crystal, case, functional, remark, ²⁹Si isotropic hf coupling (Axx + Ayy + Azz)/3 [MHz], ²⁹Si anisotropic hyperfine parameter b (with A∥ = a + 2b) [MHz]
elemental silicon-I, "V_Si–V_Si pair, charge -1, spin 1/2, about Cs symmetry, nucleus: Si with 3 Si at 2.37 to 2.44 Å, 4.36 Å from the atom with the most spin, mean of 2 alike", hybrid DFT (HSE06), the ground state is unsure; may not be the lowest state of this charge; may be spin-contaminated; not the lowest state that a search found; the isotropic part lacks core polarization, -97.6, -4.15